sulfur substituting for nickel at the Σ9 (221)[1-10] symmetric tilt grain boundary in CsCl-type NiAl, solute swapped for a Ni atom 2.7 Å from the plane of the boundary, one per 0.74 nm² of boundary area by DFT-r2SCAN (remark: not checked against measurements) -> segregation energy from a substitutional site in bulk NiAl (negative if bound) -0.92 eV
S substituting for Al at the coincidence interface of NiAl(110) with bcc Ta(110), one impurity atom per 0.70 nm², near-coincidence match of 2:3 surface cells, in-plane rotation 0°, misfit accommodated by straining the tantalum 0.1% and 0.1% by RPBE (remark: not checked against measurements; an idealized interface, with no sites tried inside the Ta; the solute relaxes over 1 Å off that site) -> segregation energy from a substitutional site in bulk NiAl (negative if bound) (most stable site) -1.55 eV
Si substituting for Al at the coincidence interface of NiAl(110) with two sheets of graphene, one solute atom per 1.04 nm², matched at 9:20 surface cells, rotated by 30°, graphene strained by 0.8% and -1.2% by r²SCAN+rVV10 (remark: not checked against measurements; an idealized interface, with no sites tried inside the graphene) -> segregation energy from a substitutional site in bulk NiAl (negative if bound) (most stable site) -0.30 eV
Cl-for-Ni substitution at the CSL interface of NiAl(110) and WC-type TaN(0001) (Ta-terminated), substituting on the most compressed Ni site, one solute atom per 1.51 nm², matched at 13:20 surface cells, rotated by 16.1°, TaN strained by 1.5% and -0.6% by DFT-r2SCAN (remark: not checked against measurements; an idealized interface, with no sites tried inside the TaN) -> segregation energy from a substitutional site in bulk NiAl (negative if bound) 0.16 eV